Q: What does LDA give for Bi2Sb2STe5 in R3m (-1% uniaxial strain along [11-20])?
A: The CBM effective mass is 0.20 m₀.

Task: estimate the HLE16 result for In₂Se₅ in Cc.
Answer: CBM effective mass 0.56 m₀

Task: estimate the RPA@r2SCAN result for CsScS₂ in R3̄m.
Answer: formation energy -2.06 eV per atom

Task: estimate the PET-OMat-S (machine-learned potential) result for Ti3Nb3Pb2 in R32.
Answer: C44 35.60 GPa, isotropic Poisson ratio (VRH) 0.407, longitudinal sound velocity vl (polycrystalline) 4.055 km/s, polycrystalline shear wave velocity 1.607 km/s and Debye temperature from elastic constants 202.8 K

Q: What does PBEsol+D3 give for InGaAs2 in P3m1 (remark: doubtful: it includes the strain energy of another functional's geometry)?
A: The formation energy is -0.22 eV per atom.

Q: What does r2SCAN+rVV10 give for ZrS₂ in P6₃mc (biaxially strained by -0.5% in the (0001) plane)?
A: The average volume per atom is 22.9 Å^3/atom.

Q: What does r²SCAN give for 1T-PtTe₂ (remark: doubtful)?
A: The cell parameter along the c axis is 5.479 Å.
Measurements on PtTe2 (P-3m1) find a = 4.01, c = 5.2 Å (CdI2 type (C6)).

Q: What does HSE06 give for Y₄Ag₄Se₃STe₄ in Pm?
A: The calculated minimum direct band gap is 2.362 eV and the direction-averaged hole mass mh (harmonic mean) is 0.794 m₀.